monoclinic EuRuSi2(1 0 2) surface in P21/m by DFT (r2SCAN) → work function Φ 3.85 eV